Q: What does r2SCAN on HSE06 geometries give for Cr on Hf's site in monoclinic HfO2 [P21/c] (charge 0, spin 1, about C1 symmetry, nucleus: O with 1 Cr at 1.81 Å and 2 Hf at 2.21 to 2.23 Å, 1.81 Å from the atom with the most spin)?
A: The net spin on the atom (in its Voronoi cell) is -0.050 electrons.

Task: estimate the DD-PBE0 on HSE06 geometries result for a tin–nitrogen defect pair (Sn$_{Si}$–N$_{i}$) in silicon (charge 0, spin 1/2, about Cs symmetry, nucleus: Si with 4 Si at 2.29 to 2.36 Å, 2.29 Å from the atom with the most spin, mean of 2 alike) (remark: sensitive to the k-mesh).
Answer: net spin on the atom (in its Voronoi cell) 0.028 electrons

Task: estimate the PBEsol on HSE06 geometries result for Si on C's site next to a vacancy of C in 4H-SiC [P63mc] (4H polytype, charge -1, spin 1/2, on the quasi-cubic site of C and the quasi-cubic site of C, about C1 symmetry, nucleus: Si with 4 C at 1.89 to 1.90 Å, 6.07 Å from the atom with the most spin).
Answer: net spin on the atom (in its Voronoi cell) 0.021 electrons

Task: estimate the hybrid DFT (HSE06) result for the tantalum interstitial (Ta$_{i}$) in β-silicon nitride (charge +2, spin 3/2, about S6 symmetry, nucleus: Ta with 6 N at 2.37 Å, part of the defect and with the most spin).
Answer: net spin on the atom (in its Voronoi cell) 2.245 electrons, net s spin on the atom (in its PAW sphere) 0.591 electrons, net p spin on the atom (in its PAW sphere) -0.003 electrons, net d spin on the atom (in its PAW sphere) 1.848 electrons and net f spin on the atom (in its PAW sphere) 0.001 electrons

Q: What does hybrid DFT (HSE06) give for an oxygen divacancy (VO–VO) in α-quartz silica [P3$_2$21, No. 154] (charge +1, spin 1/2, about C1 symmetry, nucleus: Si with 4 O at 1.61 to 1.62 Å, 3.07 Å from the atom with the most spin) (remark: this charge is never the stable one)?
A: The net spin on the atom (in its Voronoi cell) is 0.007 electrons, the net s spin on the atom (in its PAW sphere) is 0.003 electrons, the net p spin on the atom (in its PAW sphere) is 0.004 electrons and the net d spin on the atom (in its PAW sphere) is 0.001 electrons.